Simulation summary

| compound | space group | system | functional | remark | result |
|---|---|---|---|---|---|
| Cs5F4Cl | C2/m | neutral H interstitial, 30-atom cell | optB88-vdW | doubtful: the moment doesn't fit the electron count, so bands are partly filled on this k-mesh | calculated width of the largest electronic gap close to E_F 4.721 eV; calculated occupied-unoccupied gap 0.000 eV |
| Ba2O8SrV2 | R-3m | - | r2SCAN0 | - | calculated width of the largest electronic gap close to E_F 6.530 eV; calculated occupied-unoccupied gap 6.530 eV |
| NNiOSc | Pmmm | - | HSE06 | - | calculated width of the largest electronic gap close to E_F 2.089 eV; calculated occupied-unoccupied gap 2.089 eV; largest local magnetic moment (spin contribution) 1.655 μ_B |
| Ga7Te10 | R32 | - | B3LYP | - | calculated width of the largest electronic gap close to E_F 1.994 eV; calculated occupied-unoccupied gap 1.994 eV |
| ordered Mg0.375Cd0.125Zn0.5S | Cm | - | r2SCAN | - | calculated width of the largest electronic gap close to E_F 2.731 eV; calculated occupied-unoccupied gap 2.731 eV |
| CuLaMgP2 | P3m1 | Sb dopant on a Mg site, site fraction 1/6 | revPBE0 | - | calculated width of the largest electronic gap close to E_F 0.488 eV; calculated occupied-unoccupied gap 0.000 eV |
| BaBrPSr | R3m | neutral vacancy on the P sublattice, calculated in a cell of 28 atoms | HSE12s | - | calculated width of the largest electronic gap close to E_F 0.952 eV; total spin magnetic moment of the cell 1 μ_B; largest local magnetic moment (spin contribution) 0.017 μ_B |
| B2ClF9Ni2 | P1 | dopants on mutually distant sites | HISS | not the ground state | calculated width of the largest electronic gap close to E_F 6.082 eV; calculated occupied-unoccupied gap 6.082 eV; total spin magnetic moment of the cell 8 μ_B; largest local magnetic moment (spin contribution) 1.812 μ_B |
| Br4HgLi2 | I-42m | neutral Hg-on-Li antisite, calculated in a cell of 35 atoms | HISS | - | calculated width of the largest electronic gap close to E_F 2.399 eV; calculated occupied-unoccupied gap 0.996 eV; total spin magnetic moment of the cell 1 μ_B; largest local magnetic moment (spin contribution) 0.386 μ_B |
| Al2Ga3InN6 | P2 | neutral vacancy on the Ga sublattice (site 2 of 2), calculated in a cell of 24 atoms | HSE06 | - | calculated width of the largest electronic gap close to E_F 0.431 eV; calculated occupied-unoccupied gap 0.000 eV; total spin magnetic moment of the cell 3 μ_B; largest local magnetic moment (spin contribution) 0.533 μ_B |
| S2Se4Sn2Ti | P-3m1 | Sc dopant on a Ti site, site fraction 1/4 | HSE06+D3(BJ) | - | calculated width of the largest electronic gap close to E_F 0.585 eV; calculated occupied-unoccupied gap 0.000 eV |
| ordered Cd0.5Zn0.5Se0.75Te0.25 | Pm | neutral Cd-on-Te antisite (next to 1 Cd and 3 Zn), calculated in a cell of 32 atoms | HSE06 | - | calculated width of the largest electronic gap close to E_F 0.459 eV; calculated occupied-unoccupied gap 0.459 eV |